Cd2Cs2Cu2S3Se [Cm] by r²SCAN+rVV10 -> formation energy per atom -0.90 eV atom⁻¹
CaCo2Sb2 [I4/mmm], (100)-oriented surface, film thickness 8.5 Å by optPBE-vdW -> WF 4.42 eV
MgLaRu2Ge2 [P4mm], Cu substituting for Ru, 1 in 8 by DFT-PBEsol -> substitution energy 1.06 eV
CoMnTa2 [P4/mmm], V(Mn)×, supercell of 32 atoms by PBEsol+DMFT -> maximum dynamically screened moment of a d shell in the paramagnetic state 0.828 Bohr magnetons, largest equal-time local magnetic moment of any d shell 1.818 Bohr magnetons
NaAg2PS4 [I-42m], As substituting for P, 1 in 4 by hybrid DFT (HSE06) -> calculated largest energy gap near the Fermi level 2.418 eV, calculated E_LUMO − E_HOMO 2.418 eV
InPd2Zr3 [P4/mmm] by hybrid DFT (HSE06) (remark: doubtful: it relaxed to a cell whose proportions differ from the given one's by over 8%) -> DOS within ~0.4 eV of EF 0.672 states/eV per atom
MoNb3Ru [C2/c], substitutional vanadium impurity at the molybdenum site, 1 out of 6 by DFT-PBEsol -> substitution energy 0.13 eV
In2SnBi2 [C2/m] by DFT (r2SCAN) (remark: doubtful: it includes the strain energy of another functional's geometry) -> formation energy per atom 0.11 eV atom⁻¹
IrNbTaTi [F-43m], (110)-oriented surface, film thickness 8.9 Å by DFT-PBEsol -> surface formation energy 2.67 J m-2
Al3NiPtRu [P4mm] by hybrid DFT (HSE06) -> DOS within ~0.4 eV of EF 0.210 states/eV per atom
AgAl2Cu4Ni [R3m], (11-20)-oriented surface, film thickness 6.2 Å by hybrid DFT (HSE06) -> DOS within ~0.2 eV of EF 0.313 states/eV per atom
CuMgPd2 [Fm-3m] by DFT (r2SCAN) -> atomic volume 14.2 Å³/atom
CeH2O6P2 [P-3m1], two-dimensional (2D) nanosheet, number of layers: 3 by r²SCAN+D4 -> energy of cleavage 0.25 J m-2
SrLa2SnO6 [R-3], K substituting for Sr, 1 in 4 by MS0 -> calculated largest energy gap near the Fermi level 4.474 eV, calculated E_LUMO − E_HOMO 0.000 eV
Br2Cl4Rb2Sn [I4/mmm] by r²SCAN+D3(BJ)-ATM -> atomic volume 30.2 Å³/atom
Bi2NiPt [P-3m1] by PET-OMat-S (machine-learned potential) -> compression modulus 93 GPa
C2NbTa [R3m], P(C) (site 3 of 8), doped with 4.17% phosphorus by HISS -> DOS within ~0.4 eV of EF 0.257 states/eV per atom
NbPd, (100) film, about 9 Å thick (on the ordered crystal's own axes), with Ta for the outermost Nb by HSEsol -> DOS within ~0.2 eV of EF 0.760 states/eV per atom
SiO2 [I-42d], Bi substituting for Si, 1 in 16 by DD-RSH-CAM -> calculated E_LUMO − E_HOMO 4.809 eV, net spin magnetization integrated over the cell 1 Bohr magnetons, largest single-site spin moment (m_max) 0.207 Bohr magnetons
Cr4CuInSe8 [I-4m2], Cl(Se) (next to 3 Cr and 1 Cu), 1 out of 16 by HSEsol -> net spin magnetization integrated over the cell 24.88 Bohr magnetons, largest single-site spin moment (m_max) 3.317 Bohr magnetons
As2HfP2Ti3 [P3m1], Se(P) (next to 6 Ti), 1 out of 8 by DFT (r2SCAN) -> DOS within ~0.4 eV of EF 0.380 states/eV per atom
Cd7Te8Zn [P3m1], O(i)×, supercell of 48 atoms by hybrid DFT (HSE06) -> calculated largest energy gap near the Fermi level 1.571 eV, calculated E_LUMO − E_HOMO 1.571 eV
BaO6Cl2 [Fdd2], Se substituting for Cl, 1 in 8 by DFT (r2SCAN) -> net spin magnetization integrated over the cell 1 Bohr magnetons, largest single-site spin moment (m_max) 0.225 Bohr magnetons
Ag7Au3Sn [P3m1] by WC -> DOS within ~0.4 eV of EF 0.288 states/eV per atom
cubic Laves phase Cr2Ta by HSEsol -> DOS within ~0.4 eV of EF 0.598 states/eV per atom
CoNi5Pt [R3m], (11-20)-oriented surface, film thickness 5.1 Å by PET-OMat-S (machine-learned potential) -> surface formation energy 2.25 J m-2
CoMoP [Pnma], (100)-oriented surface, film thickness 5.7 Å by PBEsol+DMFT -> maximum dynamically screened moment of a d shell in the paramagnetic state 0.227 Bohr magnetons, largest equal-time local magnetic moment of any d shell 1.835 Bohr magnetons, effective mass enhancement 1.274
AlCa5Ga2 [Fmmm], He(i)×, supercell of 32 atoms by DFT (LDA) -> DOS within ~0.4 eV of EF 0.840 states/eV per atom
BeHg6Te7 [R3], V(Te)× (site 3 of 3), supercell of 28 atoms by HSE12 -> calculated largest energy gap near the Fermi level 1.492 eV, calculated E_LUMO − E_HOMO 1.492 eV
Nb3Pt2Ti4 [P-3m1], H(i)×, 36 atoms per supercell, pure elements as reference by hybrid DFT (HSE06) (remark: doubtful: it includes the strain energy of another functional's geometry) -> E_form -0.46 eV
BrILi2 [I-42d], (110)-oriented surface, film thickness 6.4 Å by r²SCAN+D4 (remark: doubtful: it includes the strain energy of another functional's geometry) -> surface formation energy 0.22 J m-2
BaCaGa2Pt2 [P-3m1], (11-20)-oriented surface, film thickness 4.4 Å by DFT (r2SCAN) -> WF 3.07 eV